Relaxed structures from a DFT study of a Si dangling bond (backed by three C) near the interface of SiO2 on the polar faces of 4H-SiC (model 3)

They can include metastable forms and reference structures, such as a clean host or a free molecule. Learned potentials proposed many of the starting structures, and made any amorphous part.

A reaction's end (C91ClH8O62Si119, net moment 1 μB), relaxed in HSE06:
281
Lattice="11.0972 0 0 -0.4268 11.089 0 -0.2774 0.1456 26.3739" pbc="T T T"
C 4.122 4.494 0.615
C 3.278 7.484 0.597
C 8.034 0.789 0.675
C 5.029 1.527 0.704
C 1.956 2.184 0.748
C 10.129 3.015 0.733
C 7.135 3.764 0.683
C 1.155 5.223 0.748
C 5.509 9.647 0.686
C 0.038 0.056 0.75
C 9.296 5.97 0.796
C 6.313 6.711 0.768
C 0.334 8.175 0.794
C 8.513 8.98 0.819
C 2.411 10.414 0.832
Si 3.713 2.751 1.24
Si 9.772 1.266 1.277
Si 6.737 2.027 1.311
Si 0.727 3.5 1.339
Si 8.848 4.245 1.324
Si 5.848 4.982 1.308
Si 2.866 5.74 1.27
Si 5.013 7.942 1.307
Si 4.187 10.886 1.283
Si -0.105 6.458 1.369
Si 8.029 7.206 1.352
Si 2.03 8.661 1.374
Si 10.23 9.448 1.408
Si 7.177 10.184 1.37
Si 1.625 0.546 1.621
C 9.729 1.279 3.199
C 6.726 2.024 3.198
C 3.72 2.763 3.165
C 0.746 3.502 3.229
C 8.853 4.24 3.216
C 5.858 4.983 3.195
C 2.884 5.733 3.179
C 8.015 7.219 3.233
C 5.008 7.944 3.2
C 7.166 10.165 3.24
C 4.167 10.89 3.197
C -0.098 6.463 3.251
C 2.039 8.669 3.259
C 10.177 9.429 3.284
C 1.613 0.546 3.411
Si 6.3 0.3 3.843
Si 8.438 2.512 3.832
Si 5.435 3.258 3.815
Si 2.457 4.004 3.825
Si 7.575 5.478 3.835
Si 4.582 6.218 3.829
Si 6.722 8.435 3.846
Si 3.344 1.051 3.882
Si 0.31 1.797 3.902
Si 10.564 4.74 3.857
Si 1.61 6.947 3.867
Si 9.725 7.7 3.876
Si 3.742 9.172 3.858
Si 0.767 9.889 3.942
Si 8.879 10.656 3.869
C 6.299 0.299 5.734
C 8.435 2.517 5.729
C 5.44 3.26 5.713
C 2.461 4.005 5.726
C 10.571 4.745 5.748
C 7.575 5.48 5.728
C 4.585 6.221 5.723
C 6.719 8.432 5.737
C 3.328 1.05 5.766
C 0.319 1.793 5.78
C 1.61 6.956 5.758
C 9.719 7.7 5.764
C 3.738 9.178 5.751
C 0.76 9.906 5.813
C 8.868 10.652 5.759
Si 6.721 2.027 6.34
Si 8.862 4.248 6.347
Si 5.863 4.988 6.34
Si 1.61 0.559 6.396
Si 9.711 1.29 6.374
Si 3.74 2.779 6.361
Si 0.757 3.519 6.377
Si 2.886 5.726 6.367
Si -0.096 6.47 6.38
Si 8.006 7.205 6.359
Si 5.011 7.941 6.363
Si 2.04 8.674 6.402
Si 10.142 9.42 6.404
Si 7.154 10.154 6.361
Si 4.17 10.899 6.375
C 9.714 1.288 8.247
C 6.717 2.026 8.221
C 3.731 2.78 8.241
C 8.869 4.256 8.227
C 5.859 4.991 8.225
C 8.011 7.21 8.241
C 5.006 7.94 8.249
C 7.154 10.147 8.247
C 1.604 0.562 8.288
C 0.76 3.521 8.264
C 2.881 5.731 8.256
C -0.092 6.482 8.27
C 2.033 8.681 8.29
C 10.142 9.427 8.293
C 4.16 10.898 8.254
Si 8.005 0.79 8.847
Si 7.153 3.761 8.822
Si 10.987 0.067 8.916
Si 5 1.544 8.86
Si 2.038 2.291 8.909
Si 10.145 3.013 8.861
Si 4.149 4.496 8.878
Si 1.179 5.246 8.902
Si 9.297 5.987 8.867
Si 6.303 6.719 8.852
Si 3.303 7.445 8.912
Si 0.327 8.204 8.934
Si 8.439 8.924 8.906
Si 5.441 9.664 8.871
Si 2.455 10.409 8.906
C 7.998 0.78 10.715
C 4.988 1.544 10.741
C 10.145 3.007 10.736
C 7.158 3.766 10.683
C 6.308 6.724 10.726
C 10.979 0.08 10.822
C 2.04 2.3 10.816
C 4.138 4.498 10.77
C 1.173 5.252 10.8
C 9.313 5.995 10.75
C 3.291 7.441 10.82
C 8.448 8.916 10.819
C 5.435 9.659 10.753
C 2.449 10.414 10.797
C 0.33 8.221 10.854
Si 6.717 2.032 11.261
Si 8.876 4.258 11.293
Si 5.868 4.995 11.287
Si 1.603 0.57 11.422
Si 9.662 1.309 11.403
Si 0.734 3.528 11.399
Si -0.092 6.488 11.442
Si 8.012 7.169 11.407
Si 5.016 7.928 11.373
Si 7.145 10.152 11.366
Si 4.165 10.901 11.375
Si 3.756 2.788 11.458
Si 2.867 5.713 11.468
Si 2.044 8.706 11.481
Si 10.142 9.454 11.49
C 6.711 2.013 13.068
C 8.903 4.275 13.115
C 5.848 5.002 13.1
C 5.02 7.895 13.244
C 7.129 10.131 13.237
C 1.603 0.605 13.302
C 9.608 1.33 13.317
C 0.703 3.538 13.279
C 8.007 7.12 13.334
C 4.182 10.896 13.255
C 3.792 2.795 13.436
C 2.858 5.692 13.43
C -0.065 6.5 13.367
C 2.075 8.735 13.415
C 10.146 9.495 13.457
Si 6.311 0.354 13.753
Si 0.236 1.811 13.816
Si 8.277 2.673 13.831
Si 6.729 8.376 13.816
Si 3.356 1.036 13.907
Si 5.644 3.316 13.865
Si 10.506 4.775 13.884
Si 7.526 5.275 13.857
Si 4.63 6.153 13.851
Si 9.7 7.707 13.907
Si 3.851 9.175 13.945
Si 2.385 3.925 14.029
Si 1.643 7.014 14.032
Si 8.759 10.705 13.964
Si 0.808 10.013 14.052
C 7.157 3.744 15.078
O 6.406 0.594 15.366
O 0.094 1.863 15.426
O 6.705 8.278 15.436
O 3.422 0.845 15.528
O 10.207 4.863 15.516
O 4.868 5.947 15.458
O 4.225 9.147 15.573
O 8.418 10.794 15.577
O 2.047 3.633 15.655
O 1.727 7.209 15.669
O 1.026 10.255 15.689
H 9.522 8.086 15.913
H 7.16 3.736 16.162
Si 7.078 11.153 16.428
Si 1.014 2.639 16.495
Si 5.554 8.762 16.466
Si 2.403 0.166 16.586
Si 10.518 4.869 17.107
Si 4.715 6.064 17.055
Si 1.843 6.767 17.225
Cl 9.518 8.547 17.185
O 6.281 9.984 17.238
O 1.707 1.447 17.317
O 7.876 1.233 17.459
O -0.005 3.405 17.482
O 0.61 5.833 17.512
O 3.179 5.912 17.456
O 5.23 7.546 17.478
O 5.487 4.869 17.798
O 2.707 10.526 17.816
O 9.345 5.436 18.062
O 1.802 7.842 18.427
Si 7.588 1.68 18.962
O 7.01 3.184 19.017
Si 5.699 4.107 19.206
Si 2.576 10.511 19.432
Si 9.642 6.205 19.487
O 4.444 3.174 19.63
O 10.553 7.552 19.602
O 6.528 0.68 19.682
O 8.982 1.624 19.785
Si 0.935 8.19 19.763
O 3.824 9.589 19.931
O 1.159 9.807 19.855
O 8.185 6.621 20.024
O 3.068 0.92 20.064
O 5.954 5.221 20.343
O 10.404 5.072 20.378
O 5.91 7.871 20.497
Si 3.839 2.169 20.76
Si 6.776 6.538 20.788
Si 4.797 8.918 21.037
O 1.448 7.625 21.195
Si 6.277 0.595 21.291
Si 9.052 1.659 21.393
O 5.027 1.538 21.663
O 5.587 10.155 21.739
O 2.916 3.026 21.765
O 9.443 3.125 21.895
Si 10.361 4.443 21.857
O 10.111 0.602 21.988
O 7.599 1.219 21.979
O 2.826 5.671 22.119
O 3.884 8.093 22.072
Si 2.531 7.253 22.323
O 7.104 6.369 22.368
O 0.707 4.133 22.483
Si 2.308 4.233 22.644
O 9.634 5.523 22.791
O 8.771 9.607 23.278
Si 8.249 5.98 23.429
Si 9.507 11.039 23.446
O 2.054 7.582 23.873
O -0.122 11.044 24.118
O 2.719 4.171 24.225
O 8.664 7.258 24.306
Si 8.074 8.724 24.436
O 9.023 0.805 24.462
O 7.753 4.911 24.504
O 6.469 8.626 24.542
O 5.277 4.106 24.627
O 7.159 2.428 24.675
O 3.977 9.101 24.704
O 5.955 11.106 24.683
O 4.097 6.391 24.781
Si 3.923 4.81 25.122
Si 3.192 7.72 25.067
Si 7.596 0.986 25.195
Si 6.759 3.869 25.206
Si 5.396 9.674 25.207
Si 0.823 0.401 25.57
O 1.364 1.97 25.723
O 8.559 9.406 25.81
O 1.745 10.56 25.8
H 4.758 1.656 25.98
H 9.886 3.185 26.01
H 0.825 5.362 26.025
H 6.054 6.858 26.047
H 9.047 6.135 26.081
H 0.056 8.332 26.071

A reaction's end (C91ClH8O62Si119, net moment 1 μB), relaxed in HSE06:
281
Lattice="11.0972 0 0 -0.4268 11.089 0 -0.2774 0.1456 26.3739" pbc="T T T"
C 4.114 4.499 0.613
C 3.271 7.487 0.589
C 8.029 0.794 0.677
C 5.024 1.53 0.707
C 10.125 3.019 0.736
C 7.127 3.767 0.687
C 5.504 9.65 0.683
C 0.034 0.059 0.754
C 1.952 2.187 0.753
C 1.149 5.226 0.751
C 9.292 5.973 0.797
C 6.307 6.714 0.767
C 0.33 8.177 0.797
C 8.509 8.984 0.818
C 2.408 10.416 0.836
Si 3.709 2.755 1.244
Si 9.768 1.27 1.28
Si 6.732 2.031 1.316
Si 0.722 3.503 1.343
Si 8.843 4.248 1.326
Si 5.841 4.986 1.309
Si 2.861 5.745 1.27
Si 5.007 7.945 1.304
Si 4.183 10.889 1.286
Si -0.109 6.461 1.373
Si 8.024 7.209 1.352
Si 2.026 8.663 1.375
Si 10.226 9.451 1.411
Si 7.173 10.187 1.369
Si 1.622 0.549 1.625
C 9.727 1.282 3.201
C 6.724 2.027 3.202
C 3.718 2.767 3.168
C 0.743 3.504 3.234
C 8.85 4.242 3.218
C 5.854 4.985 3.197
C 2.881 5.736 3.181
C 8.013 7.221 3.234
C 5.005 7.945 3.199
C 7.163 10.167 3.24
C 4.165 10.892 3.199
C -0.101 6.464 3.255
C 2.038 8.67 3.26
C 10.175 9.431 3.286
C 1.612 0.549 3.414
Si 6.297 0.303 3.844
Si 8.436 2.515 3.836
Si 5.432 3.261 3.819
Si 2.454 4.007 3.83
Si 7.572 5.48 3.838
Si 4.579 6.22 3.832
Si 6.72 8.436 3.847
Si 3.342 1.054 3.885
Si 0.308 1.799 3.906
Si 10.561 4.741 3.862
Si 1.608 6.948 3.872
Si 9.723 7.701 3.88
Si 3.74 9.173 3.859
Si 0.767 9.891 3.942
Si 8.877 10.659 3.87
C 6.298 0.302 5.734
C 8.434 2.519 5.732
C 5.439 3.263 5.717
C 2.458 4.007 5.733
C 7.575 5.48 5.733
C 4.584 6.221 5.728
C 6.72 8.432 5.738
C 3.329 1.053 5.769
C 0.32 1.795 5.783
C 10.569 4.745 5.755
C 1.61 6.955 5.764
C 9.718 7.701 5.768
C 3.739 9.177 5.752
C 0.763 9.907 5.812
C 8.869 10.655 5.76
Si 6.721 2.03 6.344
Si 5.864 4.989 6.347
Si 1.612 0.56 6.397
Si 9.713 1.294 6.378
Si 3.739 2.783 6.367
Si 0.754 3.52 6.386
Si 8.861 4.249 6.355
Si 2.887 5.725 6.377
Si -0.098 6.47 6.387
Si 8.006 7.204 6.365
Si 5.013 7.94 6.367
Si 2.041 8.674 6.405
Si 10.146 9.423 6.401
Si 7.153 10.156 6.356
Si 4.17 10.899 6.375
C 6.718 2.029 8.226
C 3.732 2.784 8.248
C 8.868 4.255 8.236
C 5.863 4.99 8.233
C 7.153 10.149 8.235
C 1.607 0.563 8.288
C 9.718 1.294 8.251
C 0.757 3.521 8.277
C 2.885 5.726 8.269
C -0.092 6.479 8.277
C 8.014 7.207 8.25
C 5.009 7.935 8.254
C 2.034 8.678 8.291
C 10.151 9.43 8.285
C 4.16 10.895 8.252
Si 8.009 0.79 8.839
Si 7.156 3.764 8.838
Si 10.991 0.07 8.914
Si 4.997 1.54 8.856
Si 2.039 2.292 8.914
Si 10.139 3.018 8.882
Si 4.16 4.497 8.898
Si 1.181 5.246 8.914
Si 9.3 5.978 8.882
Si 6.305 6.713 8.866
Si 3.304 7.443 8.917
Si 0.328 8.201 8.936
Si 8.446 8.933 8.887
Si 5.444 9.661 8.868
Si 2.455 10.406 8.906
C 8.005 0.778 10.701
C 4.982 1.534 10.731
C 7.16 3.763 10.704
C 6.317 6.715 10.747
C 5.44 9.652 10.748
C -0.112 0.086 10.819
C 2.043 2.301 10.819
C 10.134 3.015 10.77
C 4.161 4.499 10.801
C 1.176 5.25 10.813
C 9.314 5.982 10.772
C 3.293 7.436 10.823
C 8.462 8.939 10.776
C 2.447 10.407 10.798
C 0.331 8.215 10.856
Si 6.715 2.017 11.236
Si 7.155 10.153 11.345
Si 1.607 0.57 11.424
Si 9.662 1.304 11.409
Si 0.736 3.526 11.411
Si 8.859 4.256 11.362
Si 5.892 4.985 11.354
Si 8.033 7.21 11.37
Si 5.018 7.921 11.375
Si 4.165 10.89 11.369
Si 3.761 2.781 11.46
Si 2.873 5.708 11.477
Si -0.09 6.483 11.462
Si 2.045 8.698 11.486
Si 10.15 9.461 11.476
C 6.702 1.976 13.025
C 8.854 4.277 13.227
C 5.91 4.985 13.206
C 8.058 7.225 13.241
C 5.024 7.881 13.242
C 7.141 10.133 13.211
C 4.179 10.876 13.247
C 1.606 0.603 13.305
C 9.605 1.319 13.326
C 0.705 3.531 13.287
C 3.799 2.782 13.431
C 2.866 5.678 13.426
C -0.073 6.498 13.396
C 2.076 8.72 13.424
C 10.163 9.498 13.432
Si 6.312 0.323 13.731
Si 0.235 1.807 13.829
Si 6.735 8.395 13.782
Si 3.362 1.024 13.899
Si 8.241 2.61 13.853
Si 5.65 3.245 13.879
Si 10.51 4.759 13.921
Si 7.593 5.506 13.864
Si 4.633 6.139 13.875
Si 9.723 7.743 13.934
Si 3.851 9.158 13.95
Si 2.391 3.914 14.034
Si 1.655 6.995 14.047
Si 0.814 10.008 14.049
Si 8.771 10.685 13.96
C 7.003 3.118 15.23
H 7.601 5.57 15.337
O 6.407 0.473 15.353
O 0.095 1.863 15.44
O 6.688 8.269 15.398
O 3.436 0.838 15.519
O 4.8 5.932 15.484
O 10.285 4.774 15.551
O 4.219 9.127 15.58
O 8.449 10.725 15.586
O 2.062 3.619 15.661
O 1.809 7.15 15.682
O 1.031 10.249 15.69
Cl 9.677 7.818 15.994
H 7.058 3.336 16.287
Si 7.097 11.085 16.419
Si 1.025 2.632 16.508
Si 5.558 8.732 16.454
Si 2.419 0.159 16.576
Si 10.558 4.851 17.139
Si 4.726 6.039 17.08
Si 1.884 6.741 17.247
O 1.721 1.431 17.314
O 6.319 9.92 17.251
O 7.881 1.17 17.448
O 0.035 3.389 17.534
O 5.258 7.521 17.478
O 0.647 5.818 17.552
O 3.209 5.89 17.551
O 5.532 4.842 17.782
O 2.738 10.529 17.802
O 9.368 5.434 18.073
O 1.823 7.864 18.407
Si 7.596 1.629 18.947
O 7.041 3.144 18.997
Si 5.743 4.085 19.193
O 10.523 7.641 19.431
Si 2.592 10.529 19.415
Si 9.649 6.259 19.465
O 4.481 3.17 19.628
O 6.523 0.654 19.68
Si 0.92 8.224 19.714
O 8.993 1.554 19.762
O 1.165 9.835 19.825
O 3.833 9.606 19.919
O 8.193 6.683 19.998
O 3.08 0.935 20.051
O 6.013 5.205 20.322
O 10.436 5.197 20.414
O 5.886 7.856 20.506
Si 3.857 2.175 20.755
Si 6.791 6.545 20.773
Si 4.783 8.919 21.032
O 1.375 7.64 21.166
Si 6.28 0.583 21.291
Si 9.057 1.657 21.366
O 5.033 1.531 21.665
O 5.584 10.144 21.745
O 2.938 3.047 21.752
O 9.428 3.155 21.787
Si 10.361 4.461 21.843
O 10.126 0.637 22.004
O 7.608 1.216 21.965
O 3.828 8.107 22.042
O 2.769 5.691 22.096
O 7.132 6.369 22.349
Si 2.473 7.273 22.296
O 0.699 4.096 22.457
Si 2.297 4.239 22.627
O 9.639 5.483 22.842
O 8.764 9.629 23.275
Si 8.25 5.983 23.437
Si 9.506 11.058 23.453
O 2.032 7.599 23.859
O -0.124 11.047 24.124
O 2.706 4.183 24.209
O 8.673 7.274 24.29
Si 8.074 8.736 24.431
O 9.022 0.82 24.47
O 7.715 4.943 24.521
O 6.468 8.632 24.538
O 5.259 4.097 24.63
O 7.162 2.441 24.674
O 3.976 9.102 24.693
O 5.955 11.113 24.683
O 4.078 6.393 24.768
Si 3.908 4.813 25.117
Si 3.178 7.726 25.052
Si 7.592 0.997 25.198
Si 6.743 3.876 25.211
Si 5.392 9.678 25.203
Si 0.822 0.404 25.575
O 1.363 1.974 25.727
O 8.557 9.411 25.809
O 1.743 10.562 25.803
H 4.753 1.66 25.983
H 9.883 3.188 26.012
H 0.818 5.364 26.028
H 6.05 6.859 26.046
H 9.046 6.138 26.082
H 0.05 8.333 26.074

A reaction's end (C91ClH7O62Si119), relaxed in HSE06:
280
Lattice="11.0972 0 0 -0.4268 11.089 0 -0.2774 0.1456 26.3739" pbc="T T T"
C 4.114 4.496 0.613
C 3.27 7.486 0.591
C 8.029 0.791 0.68
C 5.024 1.528 0.709
C 10.125 3.016 0.738
C 7.128 3.766 0.688
C 5.504 9.647 0.686
C 0.034 0.057 0.756
C 1.952 2.185 0.754
C 1.149 5.223 0.752
C 9.291 5.971 0.799
C 6.307 6.711 0.768
C 0.329 8.175 0.799
C 8.508 8.982 0.821
C 2.408 10.414 0.838
Si 3.708 2.753 1.244
Si 9.768 1.267 1.283
Si 6.732 2.029 1.317
Si 0.722 3.5 1.345
Si 8.843 4.245 1.328
Si 5.841 4.983 1.31
Si 2.861 5.742 1.271
Si 5.006 7.943 1.306
Si 4.182 10.886 1.288
Si -0.11 6.459 1.374
Si 8.024 7.207 1.354
Si 2.026 8.661 1.377
Si 10.225 9.449 1.413
Si 7.171 10.185 1.373
Si 1.621 0.546 1.628
C 9.726 1.278 3.204
C 6.723 2.023 3.204
C 3.718 2.763 3.169
C 0.743 3.501 3.235
C 8.85 4.239 3.22
C 5.854 4.982 3.198
C 2.88 5.733 3.181
C 8.012 7.219 3.236
C 5.005 7.943 3.202
C 7.162 10.165 3.244
C 4.164 10.89 3.201
C -0.102 6.462 3.256
C 2.036 8.668 3.263
C 10.174 9.428 3.288
C 1.611 0.546 3.417
Si 6.297 0.3 3.848
Si 8.435 2.511 3.838
Si 5.432 3.258 3.821
Si 2.455 4.004 3.83
Si 7.571 5.477 3.839
Si 4.579 6.218 3.833
Si 6.718 8.434 3.85
Si 3.341 1.05 3.887
Si 0.307 1.796 3.909
Si 10.561 4.739 3.862
Si 1.607 6.946 3.872
Si 9.722 7.699 3.881
Si 3.739 9.171 3.862
Si 0.765 9.888 3.947
Si 8.876 10.655 3.874
C 6.298 0.296 5.74
C 8.434 2.515 5.735
C 5.439 3.259 5.718
C 2.46 4.003 5.732
C 7.574 5.478 5.733
C 4.583 6.219 5.728
C 6.718 8.43 5.741
C 3.328 1.048 5.771
C 0.318 1.791 5.786
C 10.57 4.742 5.754
C 1.609 6.953 5.763
C 9.717 7.698 5.77
C 3.737 9.176 5.756
C 0.759 9.903 5.818
C 8.867 10.65 5.764
Si 6.721 2.025 6.346
Si 5.863 4.987 6.346
Si 1.609 0.556 6.402
Si 9.711 1.288 6.381
Si 3.739 2.777 6.366
Si 0.756 3.517 6.383
Si 8.861 4.246 6.354
Si 2.885 5.723 6.374
Si -0.098 6.468 6.387
Si 8.005 7.203 6.365
Si 5.011 7.938 6.369
Si 2.039 8.671 6.408
Si 10.141 9.418 6.41
Si 7.154 10.151 6.367
Si 4.169 10.896 6.381
C 6.719 2.022 8.227
C 3.732 2.776 8.246
C 8.87 4.252 8.234
C 5.86 4.989 8.232
C 8.012 7.206 8.247
C 1.604 0.558 8.293
C 9.715 1.284 8.254
C 0.761 3.518 8.271
C 2.88 5.727 8.263
C -0.092 6.478 8.276
C 5.007 7.936 8.256
C 2.033 8.677 8.295
C 10.144 9.423 8.299
C 7.155 10.143 8.253
C 4.161 10.894 8.26
Si 7.154 3.757 8.829
Si 10.988 0.063 8.923
Si 8.007 0.786 8.854
Si 5.001 1.54 8.865
Si 2.04 2.287 8.914
Si 10.145 3.008 8.869
Si 4.151 4.492 8.883
Si 1.178 5.243 8.911
Si 9.298 5.983 8.876
Si 6.306 6.716 8.862
Si 3.304 7.441 8.918
Si 0.328 8.198 8.942
Si 8.441 8.919 8.914
Si 5.443 9.66 8.878
Si 2.456 10.404 8.912
C 8.001 0.774 10.723
C 4.991 1.539 10.746
C 10.147 2.999 10.745
C 7.16 3.76 10.69
C 6.315 6.721 10.739
C 10.981 0.074 10.83
C 2.044 2.294 10.82
C 4.143 4.494 10.774
C 1.172 5.248 10.811
C 9.316 5.99 10.761
C 3.294 7.436 10.825
C 8.452 8.911 10.824
C 5.439 9.653 10.76
C 2.451 10.408 10.803
C 0.332 8.214 10.861
Si 6.719 2.026 11.269
Si 8.878 4.253 11.301
Si 5.872 4.991 11.296
Si 1.605 0.565 11.428
Si 9.664 1.301 11.415
Si 0.737 3.521 11.405
Si 8.021 7.166 11.425
Si 5.018 7.923 11.381
Si 7.15 10.145 11.374
Si 4.168 10.895 11.38
Si 3.76 2.784 11.461
Si 2.87 5.706 11.471
Si -0.091 6.484 11.462
Si 2.047 8.7 11.487
Si 10.146 9.449 11.497
C 6.714 2.006 13.075
C 8.907 4.266 13.121
C 5.857 4.999 13.109
C 7.135 10.122 13.246
C 1.607 0.597 13.307
C 9.61 1.316 13.336
C 0.709 3.527 13.282
C 5.022 7.889 13.251
C 4.187 10.89 13.259
C 3.797 2.79 13.437
C 2.863 5.681 13.426
C -0.07 6.5 13.397
C 8.029 7.122 13.358
C 2.078 8.727 13.421
C 10.151 9.479 13.454
Si 6.318 0.345 13.757
Si 0.24 1.802 13.828
Si 8.28 2.665 13.841
Si 6.731 8.367 13.825
Si 3.361 1.032 13.905
Si 5.65 3.311 13.871
Si 10.512 4.759 13.892
Si 7.536 5.272 13.869
Si 4.632 6.146 13.856
Si 2.389 3.917 14.031
Si 1.656 7.002 14.04
Si 9.712 7.714 13.97
Si 3.851 9.17 13.951
Si 8.768 10.683 13.981
Si 0.81 10.004 14.056
C 7.161 3.737 15.085
O 6.429 0.573 15.371
O 0.104 1.854 15.438
O 6.676 8.268 15.443
O 3.43 0.848 15.525
O 10.227 4.774 15.521
O 4.859 5.937 15.465
O 4.214 9.154 15.582
O 8.44 10.731 15.607
O 2.053 3.627 15.659
O 1.812 7.174 15.673
O 1.03 10.252 15.695
Cl 9.688 7.821 16.03
H 7.166 3.728 16.17
Si 7.092 11.123 16.434
Si 1.022 2.634 16.506
Si 5.537 8.757 16.474
Si 2.414 0.166 16.58
Si 10.533 4.853 17.108
Si 4.727 6.047 17.063
Si 1.879 6.734 17.228
O 1.719 1.44 17.322
O 6.29 9.963 17.252
O 7.887 1.212 17.455
O 0.014 3.395 17.511
O 0.631 5.816 17.503
O 3.201 5.867 17.497
O 5.215 7.54 17.486
O 5.532 4.866 17.792
O 2.733 10.53 17.802
O 9.358 5.432 18.062
O 1.83 7.833 18.412
Si 7.599 1.659 18.956
O 7.038 3.17 19.017
Si 5.732 4.102 19.2
O 10.525 7.624 19.429
Si 2.59 10.526 19.414
Si 9.644 6.247 19.46
O 4.471 3.176 19.621
O 6.53 0.672 19.68
Si 0.923 8.208 19.712
O 8.995 1.582 19.773
O 1.167 9.82 19.817
O 3.836 9.607 19.915
O 8.188 6.67 19.997
O 3.076 0.932 20.052
O 5.99 5.218 20.335
O 10.429 5.178 20.403
O 5.895 7.868 20.51
Si 3.852 2.178 20.75
Si 6.788 6.549 20.779
Si 4.784 8.925 21.033
O 1.376 7.631 21.167
Si 6.28 0.594 21.29
Si 9.056 1.666 21.379
O 5.032 1.542 21.66
O 2.931 3.047 21.747
O 5.581 10.155 21.743
O 9.429 3.158 21.817
Si 10.362 4.466 21.846
O 10.121 0.635 22.006
O 7.605 1.224 21.971
O 3.829 8.113 22.04
O 2.781 5.692 22.098
Si 2.478 7.272 22.297
O 7.133 6.375 22.354
O 0.701 4.109 22.459
Si 2.301 4.241 22.627
O 9.645 5.504 22.831
O 8.763 9.625 23.278
Si 8.254 5.985 23.438
Si 9.504 11.054 23.455
O 2.033 7.598 23.858
O -0.126 11.044 24.126
O 2.711 4.18 24.208
O 8.669 7.271 24.302
Si 8.071 8.734 24.435
O 9.02 0.817 24.472
O 7.729 4.931 24.513
O 6.465 8.63 24.539
O 5.266 4.105 24.629
O 7.157 2.436 24.677
O 3.974 9.102 24.696
O 5.953 11.11 24.686
O 4.078 6.393 24.77
Si 3.911 4.812 25.118
Si 3.177 7.725 25.054
Si 7.59 0.993 25.201
Si 6.748 3.875 25.211
Si 5.391 9.676 25.206
Si 0.82 0.402 25.577
O 1.361 1.971 25.729
O 8.553 9.412 25.812
O 1.741 10.56 25.805
H 4.754 1.656 25.985
H 9.882 3.184 26.015
H 0.817 5.361 26.029
H 6.049 6.858 26.048
H 9.044 6.135 26.084
H 0.05 8.332 26.076
